Simulation summary

DFT-PBEsol gives SnGeTe2 in #156 (SL with (m, n) = (3, 3)) a V/N of 28.7 Å^3/atom.
DFT-PBEsol predicts that Yb2RbTlS2Se2 in R3m (1 + 1 superlattice) has a mass density of 6.777 g/cm3, a ⟨dNN⟩ of 2.867 Å, a cell length a of 4.040 Å, a c-axis lattice parameter of 44.62 Å, an average bond length from Tl to its 6 closest atoms of 3.107 Å and an average bond length from Rb to its 6 closest atoms of 3.329 Å.
PET-MAD-S 1.6 (machine-learned potential) predicts that Hf2CN in P-6m2 has a heat of formation of -1.41 eV/atom.
rSCAN predicts that a two-dimensional structure of yttrium indium chloride (YInCl2) (remark: doubtful: it includes the strain energy of another functional's geometry) has a heat of formation of -1.29 eV/atom.
DFT-PBEsol gives HfZrS2Te2 in #6 a DOS near EF (about ±0.4 eV) of 0.233 states/eV per atom.
HSE06@PBE gives a two-dimensional structure of GeSe (bilayer, parallel stacking, Ge over Se) a computed band gap of 2.23 eV.
LAK gives C15 SrPt2 (remark: doubtful: it includes the strain energy of another functional's geometry) a heat of formation of -0.95 eV/atom.
DFT-r2SCAN predicts that Al3Ga3Sb2As4 in #6 (SL with (m, n) = (1, 1)) (remark: doubtful: the gap is so narrow that the bands may be inverted) has a CBM effective mass of 0.06 m₀.
MS2 predicts that CeLaTa2SeS in #99 (SL with (m, n) = (1, 1)) has a heat of formation of -0.69 eV/atom.
PBE+D3(BJ) gives magnesium cadmium chloride (MgCdCl4) in #12 a cell length a of 11.84 Å, a unit cell dimension b of 3.722 Å, a c-axis lattice parameter of 6.497 Å, a mass density of 3.286 g/cm3, a ⟨dNN⟩ of 2.538 Å and an interaxial angle β in the conventional cell of 100.6 deg.
DFT-PBE predicts that K4Ag2AsP in #12 (SL with (m, n) = (2, 2)) has a V/N of 30.0 Å^3/atom.
r2SCAN+D3(BJ) predicts that zirconium tin sulfide (ZrSnS4) in #12 has an average bond length from S to its 3 closest atoms of 2.574 Å.
DFT-HSE06 gives a two-dimensional structure of zirconium sulfide (ZrS2) (bilayer, 180° twist, S above subsurface S) a computed band gap of 1.83 eV.
DFT-PBEsol predicts that cadmium zinc nitride (Cd2ZnN2) in #139 has a DOS near EF (about ±0.4 eV) of 0.096 states/eV per atom.
PBE+rVV10L predicts that a two-dimensional structure of indium gallium sulfide (InGaS2) (bilayer, parallel stacking, S over In) (remark: doubtful) has an ionization potential (IP) of 6.36 eV.
WC gives hafnium zirconium carbide (HfZrC2) in #12 a heat of formation of -1.05 eV/atom.